(111) surface of silicon with one H atop every top-layer Si atom, etch step (*Si)SiBr3 + Br2(g) → *SiBr + SiBr4(g) (Br2 breaking the last Si-Si back bond), simulation cell with a 1.15 nm² cross-section parallel to the surface
functional: r²SCAN+rVV10
length of the new Si-Br bond in the product: 2.26 Å